Hf2Fe2Co5 in Fmmm, no. 69 by DFT (r2SCAN) => magnitude of the spin contribution to the hafnium magnetic moment in the presence of SOC 0.32 μ_B, magnitude of the spin contribution to the iron magnetic moment in the presence of SOC 2.59 μ_B, total spin magnetic moment with spin-orbit coupling 11.44 μB per formula unit
Hf2ZrCoIr2Al3 in Amm2, no. 38 by DFT (r2SCAN) => magnitude of the spin contribution to the cobalt magnetic moment in the presence of SOC 0.90 μ_B, total spin magnetic moment with spin-orbit coupling 0.79 μB per formula unit
Fe2TiTe3 in P21/m, no. 11 by r2SCAN+rVV10 => magnitude of the spin contribution to the iron magnetic moment in the presence of SOC 2.90 μ_B, magnitude of the spin contribution to the titanium magnetic moment in the presence of SOC 0.67 μ_B
NaAgPuCl6 in P-31c, no. 163 by r2SCAN+rVV10 => magnitude of the spin contribution to the plutonium magnetic moment in the presence of SOC 3.70 μ_B, total spin magnetic moment with spin-orbit coupling 3.84 μB per formula unit
Rb2Hg2PuTe4 in C2/m, no. 12 by r2SCAN+rVV10 => magnitude of the spin contribution to the plutonium magnetic moment in the presence of SOC 5.03 μ_B, total spin magnetic moment with spin-orbit coupling 5.34 μB per formula unit
pyrochlore Cd2Os2O7 by DFT (r2SCAN) => magnitude of the spin contribution to the osmium magnetic moment in the presence of SOC 1.01 μ_B
TaCoRhPd in Pmmm, no. 47 by DFT (r2SCAN) => magnitude of the spin contribution to the cobalt magnetic moment in the presence of SOC 1.53 μ_B
SrPb2CrCl8 in P2/m, no. 10 by r2SCAN+U+rVV10 => magnitude of the spin contribution to the chromium magnetic moment in the presence of SOC 3.48 μ_B
NaCaPuCl6 in P-31c, no. 163 by r2SCAN+U => magnitude of the spin contribution to the plutonium magnetic moment in the presence of SOC 4.56 μ_B, total spin magnetic moment with spin-orbit coupling 4.86 μB per formula unit
Rb4BaPu3O12 in Im-3m by DFT (r2SCAN) => magnitude of the spin contribution to the plutonium magnetic moment in the presence of SOC 1.77 μ_B, total spin magnetic moment with spin-orbit coupling 5.64 μB per formula unit
Rb2TlTcI8 in P2/m, no. 10 by r2SCAN+rVV10 => magnitude of the spin contribution to the technetium magnetic moment in the presence of SOC 1.99 μ_B
PbNiO3 in R3c by r2SCAN+U => magnitude of the spin contribution to the nickel magnetic moment in the presence of SOC 1.67 μ_B
Zr2MnIr3 in R-3m, no. 166 by DFT (r2SCAN) => magnitude of the spin contribution to the manganese magnetic moment in the presence of SOC 3.20 μ_B
V2MoSn in P4/mmm, no. 123 by DFT (r2SCAN) => magnitude of the spin contribution to the vanadium magnetic moment in the presence of SOC 0.40 μ_B, magnitude of the spin contribution to the molybdenum magnetic moment in the presence of SOC 0.18 μ_B, total spin magnetic moment with spin-orbit coupling 0.63 μB per formula unit
Cs2NpO2(SO4)2 in P21/c by DFT (r2SCAN) => magnitude of the spin contribution to the neptunium magnetic moment in the presence of SOC 0.74 μ_B, total spin magnetic moment with spin-orbit coupling 0.93 μB per formula unit
Rb2PuF7 in C2/c by DFT (r2SCAN) => magnitude of the spin contribution to the plutonium magnetic moment in the presence of SOC 2.54 μ_B, total spin magnetic moment with spin-orbit coupling 2.84 μB per formula unit